{"compound": "abstraction reaction Zn(CH3)2 + NH2 → Zn(CH2)(CH3) + NH3 in the gas phase", "method": "CCSD(T)//ωB97X-D3(BJ)", "enthalpy of reaction at 298 K [kJ mol⁻¹]": -27.3}
{"compound": "Ga diffusion along the Σ7 (21-30)[0001] symmetric tilt grain boundary in hcp Ru", "method": "RPBE", "remark": "the same calculation in r2SCAN missed its lab check", "energy of substitutional Ga above the most favourable Ga configuration there [eV]": 0.00, "relative energy of the substitutional Ga–vacancy pair on Ru sites, referenced to the most stable Ga state there [eV]": 0.77, "energy of the Ga interstitial/interstitialcy relative to the lowest-energy Ga configuration there [eV]": 1.31}
{"compound": "alpha-AlF3 (01-12), 6-fold coordinated site", "system": "reaction Al* + 3 F* + HCOOH(g) → Al vacancy + AlF2(HCOO)(g) + HF(g) at a top Al atom (originally bonded to 6 F), 1.92 nm² surface cell", "method": "RPBE//r2SCAN+rVV10", "remark": "r2SCAN+rVV10 missed its lab check on which materials etch", "overall reaction energy per atom removed [eV]": 3.15}
{"compound": "amorphous oxide of In and Ga in the atomic ratio 1:2", "system": "Ga atom (with a share of the trapped electrons; neighbours O at 1.87, 1.92 and 1.95 Å; nearest metal Ga at 2.49 Å; 3.81 Å from the defect) at interstitial H (charge -1; as a hydroxyl; nearest metals Ga at 2.4 Å, In at 2.6 Å, Ga at 2.7 Å, Ga at 2.8 Å and Ga at 3.1 Å)", "method": "HSE06 on r2SCAN geometries", "remark": "such values missed their lab check; a learned potential made the glass; metals trap two of the electrons, and in HSE06 such forms are almost never as stable as charge +1; includes a lasting rearrangement of the glass", "⁷¹Ga NMR quadrupolar coupling parameter C_Q [MHz]": -32.2, "asymmetry parameter of the nuclear quadrupole interaction": 0.41}
{"compound": "bare (110)-oriented copper surface", "system": "ordered monolayer of the amine C6H7N (R-NH2 → RNH2*, R = phenyl), 2-molecule cell, 4.46 molecules/nm²", "method": "r2SCAN+rVV10 on rev-vdW-DF2 geometries", "remark": "this kind of calculation missed its lab check; such changes were mostly too negative; a thicker slab binds a little more weakly", "ΔWF upon coating [eV]": -1.77}
{"compound": "amorphous In-Ga-Zn oxide (In:Ga:Zn = 5:1:6)", "system": "In atom (bonded to 6 O; 2.83 Å from the defect) at interstitial H (charge -1; as a hydroxyl; nearest metals Zn at 2.6 Å, In at 2.7 Å, Ga at 2.8 Å, Zn at 2.8 Å and In at 2.8 Å)", "method": "r²SCAN", "remark": "not checked against measurements; a learned potential made the glass; it may ionize in a larger cell; metals trap two of the electrons, and in HSE06 such forms are almost never as stable as charge +1; without the cell's charged background, about 0.2 eV higher per unit of positive charge; with the core hole its sign may differ", "initial-state contribution to the In 1s binding energy shift from the average over In atoms in the defect-free film [eV]": 0.13, "In 1s BE shift (initial state only, same atom, defective minus pristine) [eV]": 0.15}
{"compound": "reaction Al(C2H5)3* → Al(C2H5)2* + C2H5* on Al/Ni-terminated NiAl(110) precovered with 3.0 (EtCp) per nm²", "system": "surface cell area 1.64 nm²", "method": "rev-vdW-DF2", "remark": "this method missed its lab check on clean surfaces' barriers", "saddle-point energy with respect to the gaseous reactant [eV]": 0.44}
{"compound": "hydroxylated anatase TiO2(001), with 4.7 terminal OH per nm²", "system": "surface Ti atom (bonded to 5 O, and to Cl of the adsorbate; 1.6 Å below the adsorbate-free surface's top heavy atom) beside intact adsorbed SiH2Cl2, coverage 0.78 per nm²", "method": "HSE06 ΔSCF on r2SCAN+rVV10 geometries", "remark": "its lab check passed, but had no case like this; the real surface's full reconstruction is left out; partly dissociated, with a bond stretched by over 18%; less sure for a transition metal in a compound", "Ti 2p3/2 BE shift from the substrate signal [eV]": -0.13}